LDA run on ZrSi2N4 (Pm) (remark: doubtful: it includes the strain energy of another functional's geometry) finished: energy of formation = -1.53 eV per atom